{"formula": "AlBaF6Tl", "sg": "P4/nmm", "xc": "DFT-r2SCAN", "net magnetic moment μ [Bohr magnetons per atom]": 0.0}